Simulation summary

crystal & symmetry & system & functional & result \\
\hline
CrSeTe & P3m1 & sheet, 2 layers & vdW-DF-cx & calculated bandgap energy 0.0 eV \\
Li$_2$AgSn (1 1 0) & F$\bar{4}$3m, No. 216 & d$_{slab}$ = 4.7 Å & DFT (PBE) & γ$_{surf}$ 0.6 J/m^2 \\
Ga$_2$AlAs$_3$ & Imm2, No. 44 & Sn$_{\mathrm{As}}$ (next to 1 Al and 3 Ga), biaxial ε$_∥$ = +0.75% on (001), doping level 1/15 & DFT (PBEsol) & unit-cell parameter a 4.044 Å; lattice parameter b 12.12 Å; average bond length at the dopant site (4 nearest neighbors) 2.585 Å; ΔV/V (per-atom volumes) 1.295 % \\
HfTi$_2$MoN$_4$ & P3m1, No. 156 & - & DFT (PBE) & unit-cell parameter a 2.971 Å; unit-cell edge length c 10.73 Å \\